| compound | space group | method | surface energy [J/m2] |
|---|---|---|---|
| tetragonal V3WRe5Al(001) surface | I4/mmm | r²SCAN | 3.52 |
| monoclinic ordered Cs0.5Rb0.5SnP(101) surface | P21/m | r²SCAN | 0.20 |